First-principles data

With r2SCAN meta-GGA, we obtain for Co3Ru (I4/mmm) a magnetization M of 1.8 μB per atom.
Calculations on Rb₂KVCl₆ (No. 12) with r2SCAN+U+rVV10 yield a magnetization M of 0.2 μB per atom.
Calculations on Na₃Cr₂PaSe₆ (No. 12) with r2SCAN meta-GGA yield a magnetization M of 0.7 μB per atom.
With r2SCAN meta-GGA, we obtain for Zr₃Co₂In₇ (No. 65) a magnetization M of 0.0 μB per atom.
Calculations on Co₂HfGe (No. 63) with r2SCAN meta-GGA yield a magnetization M of 0.0 μB per atom.
With r2SCAN meta-GGA, we obtain for V₆SnSi (No. 200) a magnetization M of 0.2 μB per atom.
Calculations on LiMgCrO₄ (No. 63) with r2SCAN+U yield a magnetization M of 0.0 μB per atom.
With r2SCAN meta-GGA, we obtain for AgPtCl₂F₄ (No. 12) a magnetization M of 0.1 μB per atom.
With r2SCAN meta-GGA, we obtain for ScNi₅P₂ (No. 71) a magnetization M of 0.1 μB per atom.
Calculations on MnPd₆Ga₃ (No. 11) with r2SCAN meta-GGA yield a magnetization M of 0.0 μB per atom.
Calculations on Ag₇MnF₁₂ (No. 2) with r2SCAN+U yield a magnetization M of 0.1 μB per atom.
Calculations on Tl₃Cd₂UTe₆ (No. 12) with r2SCAN+rVV10 yield a magnetization M of 0.0 μB per atom.
With r2SCAN meta-GGA, we obtain for CrRh₂Zn (No. 225) a magnetization M of 0.0 μB per atom.
With r2SCAN+U, we obtain for LaTiSiO₅ (No. 15) a magnetization M of 0.0 μB per atom.
With r2SCAN+U, we obtain for TlMnMoO₆ (No. 149) a magnetization M of 0.4 μB per atom.
Calculations on C₃₂H₂₈N₄NiO₈ (No. 2) with r2SCAN+rVV10 yield a magnetization M of 0.0 μB per atom.
Calculations on InTiSe₂ (No. 187) with r2SCAN meta-GGA yield a magnetization M of 0.1 μB per atom.
With r2SCAN meta-GGA, we obtain for CrRh₉Pt₂ (No. 123) a magnetization M of 0.1 μB per atom.
With r2SCAN+rVV10, we obtain for Rb₃As₂ (No. 15) a magnetization M of 0.2 μB per atom.
Calculations on Ac₄Cu₃MnO₁₂ (No. 229) with r2SCAN+U yield a magnetization M of 0.0 μB per atom.
Calculations on Mg14FeSb (P-6m2) with r2SCAN meta-GGA yield a magnetization M of 0.2 μB per atom.
Calculations on Y₂Sc₄Ge₃O₂ (No. 139) with r2SCAN meta-GGA yield a magnetization M of 0.1 μB per atom.
With r2SCAN meta-GGA, we obtain for CuCoHfS₄ (No. 74) a magnetization M of 0.0 μB per atom.
With r2SCAN meta-GGA, we obtain for Gd₂YMg₃Pd₂Au (No. 38) a magnetization M of 0.0 μB per atom.
With r2SCAN meta-GGA, we obtain for rock salt GdS a magnetization M of 0.0 μB per atom.
Calculations on TiV₆Mo₃ (No. 11) with r2SCAN meta-GGA yield a magnetization M of 0.0 μB per atom.
Calculations on ThTcI (R-3m) with r2SCAN+rVV10 yield a magnetization M of 0.0 μB per atom.
With r2SCAN+U+rVV10, we obtain for TlCoFe₂Br₈ (No. 1) a magnetization M of 0.5 μB per atom.
With r2SCAN+U, we obtain for SrNpTiO6 (P-31c) a magnetization M of 0.1 μB per atom.
Calculations on MnNiIr₂ (No. 119) with r2SCAN meta-GGA yield a magnetization M of 0.0 μB per atom.
Calculations on Li₂CaYF₈ (No. 82) with r2SCAN meta-GGA yield a magnetization M of 0.1 μB per atom.
Calculations on V₅MoFe₄ (No. 123) with r2SCAN meta-GGA yield a magnetization M of 0.3 μB per atom.